DFT results

1. MnZn₃ (P6₃/mmc): DFT-LDA formation energy 0.00 eV per atom
2. CsBiF₄ (R-3m), +2.25% shear strain between [0001] and [1-100]: r²SCAN mean distance to the nearest neighbour 2.426 Å, shortest distance from Cs to its first shell of neighbours 2.923 Å, longest distance from Cs to its first shell of neighbours 2.966 Å
3. TaNi2 (I4/mmm): GGA-PBE formation energy -0.34 eV per atom
4. GaAl₂Sb₃ (I-4m2): PBE+D3(BJ) volume 28.9 Å³ per atom
5. Al₃GaBi₄ (P-43m), -0.5% biaxial strain in the (001) plane: PET-MAD-S 1.6 (machine-learned potential) energy relative to the unstrained cell 0.383 meV/atom, mean in-plane stress, positive in tension -0.348 GPa
6. GdOBr (P4/nmm): HSE computed band gap 5.43 eV
7. Ru₂Ni (Fm-3m), on the lattice of Fe2Ni: r²SCAN magnetic moment 0.00 μB per atom
8. In₅GaSb₆ (C2/m), +3.6% shear strain between [010] and [001]: PBEsol+D3 computed band gap 0.00 eV